Simulation summary

L12 Pd3Au by r²SCAN => unscreened Drude plasma energy 6.28 eV, quasi-static Q_LSPR (−ε_1/ε_2) at 633 nm 0.65, solar energy absorption of an opaque layer 29 %, luminous transmittance of a 10 nm thick film 26 %, average interband dielectric loss factor ε″ over the 800–2500 nm band 35
orthorhombic MgZr3NiIr2Al2 [Amm2] by r²SCAN => unscreened Drude plasma energy 3.48 eV, minimum principal-axis bare plasma energy ħω_p,min 2.10 eV, position of the lowest plasmon resonance 16.51 eV, solar energy absorption of an opaque layer 41 %, luminous transmittance of a 10 nm thick film 20 %, hyperbolic window width 0.00 eV